Computed values

[harmonic transition-state theory on optB88-vdW//rev-vdW-DF2] ALD surface step H2O* + F* → HF* + OH* on Ir(211) with 12.8 nm⁻² of preadsorbed F, slab cell with a surface area of 1.09 nm² (remark: the same calculation in rev-vdW-DF2 missed its lab check on clean surfaces' barriers; the layer rearranges into a higher form than its reference, and a lower one may exist; an adsorbed state may be short-lived): log10 k_b (s⁻¹ per site, unit coverages) at 300 °C = 13.1
[r2SCAN] a-In–Ga–Zn–O with cation ratio In:Ga:Zn = 1:4:1, O atom (bonded to 1 In and 2 Ga; 3.80 Å from the defect) at an O vacancy (charge 0; the missing O was bonded to 1 In and 2 Ga; nearest metals Ga at 1.3 Å, In at 1.9 Å, Ga at 2.0 Å, Zn at 3.3 Å and Ga at 3.4 Å) (remark: such values missed their lab check; a learned potential made the glass): ¹⁷O quadrupolar coupling constant C_Q = 6.21 MHz, asymmetry η_Q of the quadrupole coupling tensor = 0.51
[r²SCAN+rVV10] planar-constrained hexagonal h-AlN with 12.5% of the cations replaced by Sr and 12.5% by Ti, cell and ions relaxed to zero stress, single Al36Sr6Ti6N48 SQS cell: effective coordination number around Al = 4.5, mean bond length of aluminum atoms = 1.965 Å, effective coordination number around Ti = 4.5, mean bond length of titanium atoms = 1.994 Å, effective coordination number around Sr = 4.9, mean bond length of strontium atoms = 2.390 Å
[PBEsol ΔSCF on r²SCAN geometries] TiN(001)/a-SiO2/TiN(001) stack with 1.7 extra O atoms per nm², O atom (bonded to 2 Si at 1.61 to 1.66 Å with an angle of 134°; 2.6 Å from the defect's centre; 3.7 Å into the amorphous SiO2 from the electrode's outer plane) at an O vacancy (3.9 Å into the amorphous SiO2 from the electrode's outer plane) in a stack (remark: atoms' shifts narrowly missed their lab check; one small model of the interface; the shift's zero is unsure by a few tenths of an eV): O 1s core-level shift relative to the mean binding energy 3 to 5.5 Å from the metal in defect-free amorphous SiO2 = -0.11 eV, O 1s initial-state BE shift relative to the average for atoms between 3 and 5.5 Å from the metal in pristine amorphous SiO2 = 0.13 eV, final-state contribution to the O 1s core-level shift relative to the average line 3 to 5.5 Å from the metal in defect-free amorphous SiO2 = -0.24 eV
[rev-vdW-DF2] bare (111)-oriented Cu, band of the symmetric Cu-C stretch of C bonded to three Cu and O (mixed with the motion of the slab's own bonds; skeletal bend at Cu bonded to C and 9 Cu; one mode per cell) at the reacting site after the step Mo(CO)6 → Mo(CO)5* + CO*, 0.9 nm² per periodic cell (remark: such values missed their lab check in r2SCAN+rVV10; the product may have lower forms): harmonic wavenumber = 322 cm-1
[r²SCAN molecular dynamics] TiN(100) surface without adsorbates, one impact of a neutral 35 eV Ar atom, along the surface normal, projectile path 1.08 Å from N at the top and 1.12 Å from Ti 0.2 Å down from the top, 0 K slab, depths from the highest atom of the host, negative above it (remark: one trajectory, not a mean): slab KE at t = 30.2 fs = 11.28 eV, slab KE at t = 50.6 fs = 13.49 eV, slab KE at t = 104.2 fs = 9.92 eV, slab KE at t = 135.1 fs = 13.61 eV, slab KE at t = 149.7 fs = 15.13 eV, slab KE at t = 178.3 fs = 12.65 eV
[HSE06] MgO (magnesium oxide) in Fm-3m, No. 225, Cr_{Mg} defect, charge +1, spin 3/2, about Oh symmetry, nucleus: Cr with 6 O at 2.02 Å, part of the defect and with the most spin: local spin population from Voronoi analysis = 2.847 electrons, PAW-sphere s spin population of the atom = 0.022 electrons, integrated p spin density inside the atomic PAW sphere = 0.027 electrons, atomic d spin population ρ_d (PAW sphere) = 2.812 electrons
[HISS] Ge on Si's site near the interface of SiO2 on the polar faces of 4H-SiC, 1.4 Å into the 4H-SiC from interface 2, the C face, (000-1), of 4H-SiC against SiO2, at a site bonded to 4 C (remark: one site in one model; shallow levels aren't counted): stable charge state across the 4H-SiC band gap = 0.00 e
[optB88-vdW//rev-vdW-DF2] the reaction MoOF4* → MoOF3* + F* on Mo(110) precovered with 10.7 CO per nm², 1.12 nm² cell (remark: the same calculation in rev-vdW-DF2 missed its lab check on clean surfaces' barriers; it binds differently on the clean surface): transition-state destabilization relative to the clean surface, both energies referenced to the gas (positive = less stable) = 2.88 eV
[LAK on r²SCAN geometries] In2O3 (Ia-3) doped on In sites at an atomic ratio Ce/(Ce + In) = 6.25% (1.9×10²¹ cm⁻³), neutral dopant in a periodic supercell, site coordinated by 6 O, undoped r2SCAN lattice parameters, site symmetry 2, without SOC (remark: not checked against measurements; another form is close in energy, and other methods may prefer it; one dopant per cell can't show mixed charge states; dopant states pin the Fermi level, so the carrier count is an estimate): free-electron-to-donor ratio n/N_D = 0.32
[binary-encounter-Bethe (BEB) theory on Hartree-Fock orbitals with an ωB97M-V threshold] gaseous VHEt3, name: triethylhydridovanadium (remark: not checked against measurements): ⟨σ_ion v⟩ for Maxwellian electrons at kT_e = 2 eV = 5.4e-16 m³/s, ⟨σ_ion v⟩ for Maxwellian electrons at kT_e = 3 eV = 4.1e-15 m³/s, ⟨σ_ion v⟩ for Maxwellian electrons at kT_e = 5 eV = 2.6e-14 m³/s, ⟨σ_ion v⟩ for Maxwellian electrons at kT_e = 10 eV = 1.4e-13 m³/s
[r2SCAN] Al (aluminum) in Fm-3m, No. 225, substitutional-interstitial Co-N pair (Co on the Al site), periodic simulation cell of 108 sites (remark: not checked against measurements; may not be converged with the k-mesh; only an order of magnitude, with no vibrational entropy): log10 of the equilibrium association constant K = [XY]/([X][Y]) in dilute solution at 100 °C (pair and free-solute concentrations per host atom) = 1.4, log10 of the equilibrium association constant K = [XY]/([X][Y]) in dilute solution at 400 °C (pair and free-solute concentrations per host atom) = 1.2
[HSE06 ΔSCF on r²SCAN+rVV10 geometries] SiO2(101) (α-cristobalite, OSiMe3: 2.4 nm⁻², OH: 2.4 nm⁻²), C atom (in a molecule with no bond to the surface; bonded to 2 O and C) of intact adsorbed tBuCOOH, adsorption density 0.61 nm⁻² (remark: not checked against measurements; one of several forms of this termination; at best metastable, as a reacted form is lower): core-level C 1s binding-energy shift (relative to C bonded to 2 O and C in gaseous tBuCOOH) = -0.86 eV
[r²SCAN ΔSCF on HSE06 geometries] amorphous In3GaZn2O8 with an amorphous Al2O3 overlayer, Ga atom (bonded to 5 O at 1.84 to 2.11 Å; 3.0 Å from the defect's centre; at the interface) at an O vacancy with added N (charge +3; spin moment 2 μB; 1.1 Å into the amorphous In3GaZn2O8 from the interface) in a stack (remark: atoms' shifts narrowly missed their lab check; one small model of the interface; the mean of any spin-split line; includes a wider rearrangement of the stack; atoms move off their sites): change in the same atom's Ga 2p binding energy on introducing the defect = 0.79 eV
[optB88-vdW//rev-vdW-DF2] CuI* → Cu* + I*, θ-CuAl2(001), Al-terminated, 6.8 CH3·nm⁻² pre-adsorbed, slab cell with a surface area of 1.46 nm² (remark: this method puts whole depositions too far uphill; the surface itself rearranges; the layer rearranges into a higher form than its reference, and a lower one may exist; an adsorbed atom has sunk below the surface): reaction energy for separately adsorbed reactants and products = -0.01 eV
[ωB97M-V//ωB97X-D3(BJ)] gas-phase dissociation Cr(CO)4(NCMe)⁺ → Cr(CO)3(NCMe)⁺ (rearranged) + CO, NCMe: acetonitrile (remark: not checked against measurements; far from the other functionals; the double hybrid and the other functionals disagree; a ground state's spin is unsure): energy change on dissociation at 0 K = 0.49 eV
[ωB97M-V/C-PCM//B3LYP-D4] aqueous Ga-N scission with OH⁻ as the etching species (GaF2(H2O)-NHGa(OH)2(H2O) cluster for GaN), extra explicit H2O: 3, etchant: 1 mol/L, reaction type: hydrolysis (remark: this method missed its lab check; includes the metal's uptake of water; the metal may hold too few waters; forms with a further bridge, which can be much lower, were left out): Gibbs free energy of the reactant complex relative to the separated reactants at 25 °C = -74.7 kJ mol⁻¹, Gibbs free energy of activation for Ga–N bond cleavage at 25 °C relative to the separated reactants = -30.2 kJ mol⁻¹, relative Gibbs energy of the post-reaction complex (25 °C, separated reactants as zero) = -82.6 kJ mol⁻¹
[r²SCAN+rVV10] a free-standing (-111) film of 6 cation layers cut from monoclinic (P21/c) ZrO2, bare, doped with 1 Ca for Zr and 1 O vacancy per 44 Å² cell, dopants in the middle layers (remark: not checked against measurements): Ca solution energy with rock-salt CaO as the Ca source and monoclinic ZrO2 as the sink = 1.504 eV per Ca, unsigned change in vacuum-level step relative to the undoped film = 0.09 eV
[rev-vdW-DF2] bare Si(001)-2×1, band of the twist of SiH2 bonded to Cl and Ge (one mode per cell) at the reacting site after the step SiH3Cl(g) → SiH2Cl* + H* (at neighbouring atoms of two dimers in one row (bare Si and bare Ge)), 2.4 nm² per periodic cell (remark: not checked against measurements; the product may have lower forms): infrared intensity I_⊥ (per cell, field perpendicular to the surface plane) = 0.0 km/mol
[r²SCAN ΔSCF on r²SCAN+rVV10 geometries] fluorinated bixbyite In2O3(111), with 3.4 bridging F per nm², O atom (in C5H7O2; bonded to C, and to In of the surface; one of 2 alike) of reacted acetylacetone (enol) (split into C5H7O2 (on In) and H (on O)), coverage 0.56 per nm² (remark: its lab check passed, but had no case like this; other products may be lower): O 1s BE (vs. E_vac of the adsorbate-free surface, one-point calibration to experiment) = 536.86 eV, O 1s CLS relative to the substrate component = 1.47 eV, O 1s core-level shift excluding final-state screening, relative to the same line of the substrate = 0.57 eV, final-state (screening) contribution to the O 1s binding energy shift from the substrate line = 0.90 eV
[r²SCAN+rVV10] zinc-blende ZnTe, Rh_{Zn} defect (remark: this charge state isn't settled): net atomic charge of Rh from Bader analysis, defect charge state +1 = 0.03 e
[r²SCAN-D4//ωB97X-D3(BJ)] reactant complex of the gas-phase ligand exchange NbH3Cp2 + AlCl3 → NbH2Cp2Cl + AlHCl2, spin multiplicity 1 (remark: not checked against measurements): H_rel (298 K, separated reactants as zero) = -125.3 kJ mol⁻¹
[PBEsol with a finer k-mesh on r²SCAN+rVV10 geometries] polar Pca2_1 Hf0.5Zr0.5O2(001) slab between two RuAl(110) electrodes held at the same potential, 8 cation planes thick, ordered alloy, CsCl-type RuAl strained to fit the film, abrupt single-domain model, polarization counted from cubic fluorite, with 1 O added for each outermost cation at its top interface, polarized away from the top interface (remark: the same calculation in HSE06 missed its lab check; an electrode reconstructed): electron Schottky barrier height with polarization pointing away from the interface = 1.44 eV, electron Schottky barrier height with polarization pointing toward the interface = 1.50 eV, p-type Schottky barrier with polarisation pointing away from the interface = 2.61 eV, hole Schottky barrier height with polarization pointing toward the interface = 2.55 eV
[RPBE] F diffusion along the coincidence interface of Ru(0001) with Si-terminated 3C-SiC(111), surface cell ratio 4:3, misorientation 30°, ε1 = 1.4% and ε2 = 1.4% in SiC (remark: the same calculation in r2SCAN missed its lab check; an idealized interface; not relaxed in its magnetic state): migration energy of the F–vacancy pair on Ru sites along [2-1-10] = 2.41 eV, migration energy of the F–vacancy pair on Ru sites along [01-10] = 2.41 eV
[LAK on r²SCAN geometries] amorphous gallium zinc oxide with an atomic Ga:Zn ratio of 1:1, Ga atom (bonded to 4 O; 3.80 Å from the defect) at an O vacancy holding one H (charge +1; as H on metal; the missing O was bonded to 1 Ga and 2 Zn; nearest metals Zn at 1.6 Å, Zn at 1.9 Å, Ga at 2.8 Å, Ga at 3.2 Å and Ga at 3.4 Å) (remark: such values missed their lab check; a learned potential made the glass; includes a lasting rearrangement of the glass): ⁷¹Ga quadrupolar coupling constant C_Q = -17.1 MHz
[PBE0-D3(BJ)//ωB97X-D3(BJ)] intermediate in the formation of MoO(NH2)3Cl and HCl from MoO(NH2)2Cl2 and NH3 by vapor-phase protonolysis, on the singlet surface, old H-N bond retained and new Mo-N bond formed, other reacting bonds absent (remark: not checked against measurements): H_rel (298 K, separated reactants as zero) = -1.7 kJ mol⁻¹
[PBEsol] an SnS-type monolayer of Ge2SSe (Ge and S above, Ge and Se below), in a form with the polar displacement along the diagonal, on its own relaxed lattice (remark: not checked against measurements): total-energy difference E − E(polar) = 14.96 meV per 4-atom cell
[r2SCAN] Ga2O3 in the amorphous state, O atom (bonded to 3 Ga; 3.77 Å from the defect) at an O vacancy holding one H (charge -1; as H on metal; the missing O was bonded to 3 Ga; nearest metals Ga at 1.9 Å, Ga at 1.9 Å, Ga at 2.0 Å, Ga at 2.6 Å and Ga at 3.2 Å) (remark: not checked against measurements; a learned potential made the glass; metals trap two of the electrons; without the cell's charged background, about 0.2 eV higher per unit of positive charge; with the core hole its sign may differ): initial-state O 1s core-level binding energy shift relative to the O average in the defect-free film = 0.02 eV, initial-state O 1s core-level shift (CLS) from the same atom's binding energy in the pristine structure = -0.24 eV
[ωB97X-D3(BJ)] the gas-phase ligand exchange ScH2Br + SiH4 → ScH3 + SiH3Br: change in entropy from reactants to products at 298 K and 1 bar = -0.7 J/(mol K), zero-point energy difference (products minus reactants) = -5.2 kJ mol⁻¹
[HSE06 on r²SCAN geometries] a-In–Ga–Zn–O with cation ratio In:Ga:Zn = 1:3:6, Ga atom (bonded to 4 O; 3.87 Å from the defect) at interstitial H (charge -1; as H on metal; nearest metals Zn at 1.7 Å, Ga at 1.7 Å, Zn at 2.5 Å, Zn at 2.9 Å and Zn at 3.1 Å) (remark: such values missed their lab check; a learned potential made the glass; usually not the lowest form at this charge): ⁷¹Ga quadrupolar coupling constant C_Q = -19.0 MHz
[HSE06+D3(BJ)] interstitial H atom close to the interface of amorphous HfO2 with single-layer WSe2, 0.4 Å into the monolayer WSe2 from interface 2, bonded to 1 O at charge +1, bonded to 1 Hf at charge -1, Fermi level at the VBM of monolayer WSe2, against H2 molecules (remark: one site in one model; its depth differs with its charge; not checked against measurements): defect formation energy in charge state +1 = -1.59 eV
[HSE06 on r²SCAN geometries] amorphous indium zinc oxide with an atomic In:Zn ratio of 1:3, In atom (bonded to 5 O; 2.92 Å from the defect) at interstitial H (charge -1; as a hydroxyl; nearest metals Zn at 2.4 Å, Zn at 2.4 Å, Zn at 2.7 Å, Zn at 2.8 Å and Zn at 2.9 Å) (remark: such values missed their lab check, which had only other elements; a learned potential made the glass; it may ionize in a larger cell; metals trap two of the electrons, and in HSE06 such forms are almost never as stable as charge +1; includes a lasting rearrangement of the glass): ¹¹⁵In quadrupole coupling C_Q (eQV_zz/h) = 158 MHz